r2SCAN+D3(BJ)-ATM run on orthorhombic TaPd2 (space group Immm), arsenic substitutional on palladium, 1 in every 18 substituted finished: average DOS within approximately ±0.4 eV of the Fermi level = 0.505 states/eV per atom
SOGGA run on TaWMo2N4 (space group C2), neutral W-on-Mo antisite (site 2 of 2), 24-atom cell finished: average DOS within approximately ±0.4 eV of the Fermi level = 0.502 states/eV per atom
HSE06 hybrid DFT run on monoclinic Mg2Cd2Se3Te (space group C2), chlorine substitutional on selenium (site 2 of 2), 1 in every 12 substituted (remark: doubtful: it includes the strain energy of another functional's geometry) finished: energy of substitution = 1.02 eV
HISS run on orthorhombic Sr2Cu3O5 (space group Cmmm), bromine substitutional on oxygen (site 1 of 3), doped with 20% bromine finished: average DOS within approximately ±0.4 eV of the Fermi level = 0.118 states/eV per atom
GAM run on tetragonal Hf2AgCu (space group P4mm), (1 1 0) slab, 7.0 Å thick finished: E_vac − EF = 4.06 eV
PET-OMat-S (machine-learned potential) run on tetragonal LaScHfPt2 (space group I-4m2) finished: Hill-averaged shear modulus GH = 23.70 GPa, E_VRH = 66.05 GPa, second-order elastic constant C11 = 151.6 GPa, second-order elastic constant C12 = 77.50 GPa, second-order elastic constant C13 = 87.90 GPa, second-order elastic constant C33 = 124.0 GPa
r2SCAN meta-GGA run on monoclinic CdZn5Te6 (space group Cm), lithium substitutional on zinc (site 4 of 5), doped with 20% lithium finished: lattice constant a = 22.61 Å, lattice parameter b = 4.308 Å, lattice parameter c = 7.313 Å, mean dopant-site bond length (CN = 4) = 2.699 Å, per-atom volume change ΔV/V0 = 0.054 %
r2SCAN+D3(BJ)-ATM run on monoclinic Sn5Te6 (space group C2/m), (1 1 0) slab, 18.6 Å thick finished: average DOS within approximately ±0.2 eV of the Fermi level = 0.485 states/eV per atom
DFT-LDA run on tetragonal Ga2Al4P3Sb3 (space group P-4m2), indium substitutional on gallium, doped with 25% indium finished: calculated largest spacing between adjacent energy levels near the Fermi level = 0.267 eV, calculated energy gap between occupied and unoccupied states = 0.267 eV
r2SCAN meta-GGA run on Fe2GeO5 (space group Cmcm), (001) surface, 4.7 Å film finished: average DOS within approximately ±0.2 eV of the Fermi level = 0.314 states/eV per atom, degree of spin polarisation around EF = 99.95 %, maximum local spin moment = 3.244 Bohr magnetons
DFT (PBEsol) run on Hf5C3Si2 (space group C2/m), neutral Si vacancy, 30-atom cell finished: average DOS within approximately ±0.4 eV of the Fermi level = 0.323 states/eV per atom
DFT (PBEsol) run on BeZnS2 (space group I-42d), (110) surface, 3.6 Å film finished: E_surf = 0.50 J/m^2
AM05 run on tetragonal TiPtNiZn (space group I-4m2), neutral platinum vacancy, relative to the pure elements, supercell of 32 atoms (remark: doubtful: it includes the strain energy of another functional's geometry) finished: E_f = 3.07 eV
HISS run on trigonal Hf2TiSiC4 (space group P3m1), (11-20) slab, 8.5 Å thick finished: calculated electronic band gap = 1.73 eV
PBEsol+DMFT run on orthorhombic CrIr (space group Cmmm) finished: calculated electronic band gap = 0.00 eV
r2SCAN meta-GGA run on hexagonal Ca3Sn (space group P6_3/m), neutral tin vacancy, 24-atom cell, Ca-rich growth conditions finished: E_f = 1.42 eV